{"formula": "Fe3Cu2Co2", "sg": "C2/m", "case": "on the lattice of Ru3Cu2Co2", "xc": "MS1", "density of states within about 0.2 eV of the Fermi level [states/eV per atom]": 0.682, "spin polarisation near the Fermi level [%]": -58.00, "largest spin moment on one atom [μB]": 2.827}
{"formula": "Nb5Te4", "sg": "I4/m", "case": "+1% uniaxial strain along [001]", "xc": "DFT-r2SCAN", "density of states within about 0.2 eV of the Fermi level [states/eV per atom]": 0.593, "uniaxial stress, positive in tension [GPa]": 0.686}
{"formula": "HfTi3MoC5", "sg": "R3m", "xc": "OFR2", "density of states within about 0.2 eV of the Fermi level [states/eV per atom]": 0.258}
{"formula": "YGe3", "sg": "Cmcm", "case": "at 6 GPa", "xc": "DFT-PBEsol", "density of states within about 0.2 eV of the Fermi level [states/eV per atom]": 0.300}